C13H11FeNO (space group P-1) was studied in r2SCAN+rVV10, where its energy above the hull (EAH) equals 240 meV/atom, its E_coh equals 5.15 eV atom⁻¹ and its ρ equals 1.68 g/cm³.